According to DFT-HSE06, a V_O-V_O pair in HfSiO₄ (space group I4₁/amd, tetragonal) (charge -1, spin 1/2, about C1 symmetry, nucleus: O with 1 Si at 1.60 Å and 2 Hf at 2.05 to 2.58 Å, 2.58 Å from the atom with the most spin) (remark: this charge is never the stable one) has a ¹⁷O Fermi contact term of -12.3 MHz, an anisotropic ¹⁷O hyperfine coupling constant b (A∥ = a + 2b) of -1.25 MHz, a quadrupolar coupling constant χ of oxygen-17 of -3.16 MHz, a quadrupolar asymmetry parameter ηQ of 0.29, a net spin within the atom's Voronoi cell of 0.013 electrons and an atomic s spin population ρs (PAW sphere) of 0.001 electrons.
According to r2SCAN on HSE06 geometries, the Mo_Hf defect in monoclinic HfO₂ (charge -2, spin 1, about C1 symmetry, nucleus: O with 3 Hf at 2.08 to 2.23 Å and 1 Mo at 2.29 Å, 2.29 Å from the atom with the most spin) (remark: this charge is never the stable one; in a test radical the isotropic part was over 25% off the all-electron value) has a ¹⁷O Fermi contact term of -7.30 MHz and an anisotropic ¹⁷O hyperfine coupling constant b (A∥ = a + 2b) of -2.14 MHz.
According to PBEsol on HSE06 geometries, a F_O-V_Si pair in α-quartz SiO₂ (space group P3₂21, trigonal) (charge 0, spin 1/2, about C1 symmetry, nucleus: O with 1 Si at 1.65 Å, with the most spin) has a ¹⁷O Fermi contact term of -20.9 MHz, an anisotropic ¹⁷O hyperfine coupling constant b (A∥ = a + 2b) of -118 MHz, a quadrupolar coupling constant χ of oxygen-17 of -13.6 MHz and a net spin within the atom's Voronoi cell of 0.817 electrons.
According to PBEsol on HSE06 geometries, Mg on Zn's site next to a vacancy of Zn in wurtzite ZnO (space group P63mc) (charge 0, spin 1, about C1 symmetry, nucleus: O with 3 Zn at 2.01 Å, with the most spin) has a ¹⁷O Fermi contact term of -8.64 MHz, an anisotropic ¹⁷O hyperfine coupling constant b (A∥ = a + 2b) of -28.0 MHz, a quadrupolar coupling constant χ of oxygen-17 of -2.79 MHz and a net spin within the atom's Voronoi cell of 0.410 electrons.
According to r2SCAN on HSE06 geometries, an Oᵢ-Oᵢ pair in α-Al₂O₃ (charge +1, spin 1/2, about C1 symmetry, nucleus: O with 1 O at 1.39 Å and 2 Al at 1.80 to 1.83 Å, part of the defect, 2.14 Å from the atom with the most spin) (remark: in a test radical the isotropic part was over 25% off the all-electron value) has a ¹⁷O Fermi contact term of -8.50 MHz and an anisotropic ¹⁷O hyperfine coupling constant b (A∥ = a + 2b) of -12.6 MHz.
According to r2SCAN on HSE06 geometries, the Cu_Ti defect in rutile TiO₂ (charge -1, spin 1, about D2h symmetry, nucleus: O with 2 Ti at 1.90 to 1.92 Å and 1 Cu at 1.99 Å, 1.99 Å from the atom with the most spin, mean of 4 alike) (remark: in a test radical the isotropic part was over 25% off the all-electron value) has a ¹⁷O Fermi contact term of -26.9 MHz and an anisotropic ¹⁷O hyperfine coupling constant b (A∥ = a + 2b) of -12.7 MHz.
At the r2SCAN on HSE06 geometries level, P on Si's site in Si2N2O (space group Cmc21) (charge 0, spin 1/2, about C1 symmetry, nucleus: O with 1 Si at 1.65 Å and 1 P at 1.69 Å, 1.69 Å from the atom with the most spin) (remark: this charge is never the stable one; in a test radical the isotropic part was over 25% off the all-electron value) shows a ¹⁷O Fermi contact term of -138 MHz and an anisotropic ¹⁷O hyperfine coupling constant b (A∥ = a + 2b) of -26.8 MHz.
According to DD-PBE0 on HSE06 geometries, the Cr_Ga defect in indium gallium zinc oxide InGaZnO₄ (space group P2/m, monoclinic) (Ga and Zn ordered in rows, charge +1, spin 1, about Cs symmetry, nucleus: O with 1 Cr at 1.81 Å, 1 Ga at 1.95 Å and 1 Zn at 2.06 Å, 1.81 Å from the atom with the most spin, mean of 2 alike) has a ¹⁷O Fermi contact term of 1.97 MHz, an anisotropic ¹⁷O hyperfine coupling constant b (A∥ = a + 2b) of -5.36 MHz, a quadrupolar coupling constant χ of oxygen-17 of 6.14 MHz and a net spin within the atom's Voronoi cell of 0.009 electrons.
According to DFT-HSE06, the Fe_Zr defect in monoclinic ZrO₂ (charge +2, spin 3, about C1 symmetry, nucleus: O with 1 Fe at 1.85 Å and 2 Zr at 2.11 Å, 1.85 Å from the atom with the most spin) has a ¹⁷O Fermi contact term of -2.25 MHz, an anisotropic ¹⁷O hyperfine coupling constant b (A∥ = a + 2b) of 3.07 MHz, a quadrupolar coupling constant χ of oxygen-17 of -5.32 MHz, a quadrupolar asymmetry parameter ηQ of 0.11, a net spin within the atom's Voronoi cell of -0.006 electrons and an atomic s spin population ρs (PAW sphere) of 0.001 electrons.
According to r2SCAN on HSE06 geometries, As on O's site in β-Ga2O3 (space group C2/m) (charge 0, spin 1/2, on the O site with 3 Ga at a mean 1.91 Å, about Cs symmetry, nucleus: O with 3 Ga at 1.84 to 1.96 Å, 3.2 Å from the atom with the most spin, mean of 2 alike) (remark: this charge is never the stable one; in a test radical the isotropic part was over 25% off the all-electron value) has a ¹⁷O Fermi contact term of -22.4 MHz and an anisotropic ¹⁷O hyperfine coupling constant b (A∥ = a + 2b) of -4.53 MHz.